Computed values

compound & space group & system & functional & remark & ΔE$_{sub}$ [eV] \\
\hline
palladium bismuth manganese oxide Pd$_3$Bi$_2$MnO$_8$ & P-1 & cadmium incorporated on the bismuth sublattice (Cd$_{\mathrm{Bi}}$), site fraction 1/4 & PBEsol & - & 0.52 \\
intermetallic FeAl$_6$ & Cmcm & cadmium incorporated on the aluminum sublattice (Cd$_{\mathrm{Al}}$) (site 1 of 3), site fraction 1/24 & HSE06 & - & 0.82 \\
wolframite-type indium vanadate & - & aluminum incorporated on the indium sublattice (Al$_{\mathrm{In}}$), site fraction 1/4 & HSE06 & doubtful: it includes the strain energy of another functional's geometry & -2.91 \\
intermetallic TiCoPdGa & F-43m & mercury incorporated on the gallium sublattice (Hg$_{\mathrm{Ga}}$), site fraction 1/8 & PET-OMat-S (machine-learned potential) & - & 1.37 \\
cubic barium fluoride & Fm-3m & lutetium incorporated on the barium sublattice (Lu$_{\mathrm{Ba}}$), site fraction 1/8 & PET-OMat-S (machine-learned potential) & - & 1.40 \\
intermetallic Co$_2$NiCuAl$_4$ & Pmm2 & ruthenium incorporated on the cobalt sublattice (Ru$_{\mathrm{Co}}$) (site 1 of 2), site fraction 1/8 & r2SCAN & - & -0.61 \\
L21 Co$_2$MnGa & - & cadmium incorporated on the manganese sublattice (Cd$_{\mathrm{Mn}}$), site fraction 1/8 & r2SCAN & - & 2.10 \\
Zr$_4$SnSe$_5$Te$_5$ & P3m1 & bismuth incorporated on the tellurium sublattice (Bi$_{\mathrm{Te}}$) (site 5 of 5), site fraction 1/15 & r2SCAN & doubtful: it includes the strain energy of another functional's geometry & 1.87 \\
intermetallic Ti$_4$CoSn & P4/mcc & aluminum incorporated on the tin sublattice (Al$_{\mathrm{Sn}}$), site fraction 1/4 & SevenNet-l3i5 (machine-learned potential) & - & -0.52 \\
intermetallic Ru$_2$Al$_3$ & I4/mmm & germanium incorporated on the ruthenium sublattice (Ge$_{\mathrm{Ru}}$), site fraction 1/10 & r²SCAN-L & doubtful: it includes the strain energy of another functional's geometry & 2.79 \\
Ga5AlNP5 & Pm & In substituting for Ga (site 4 of 5), 1 in 10 & r²SCAN+D3(BJ)-ATM & - & 0.58 \\
intermetallic WAl$_5$ & P6$_3$22 & zinc incorporated on the aluminum sublattice (Zn$_{\mathrm{Al}}$) (site 1 of 3), site fraction 1/40 & PBEsol & - & 0.51 \\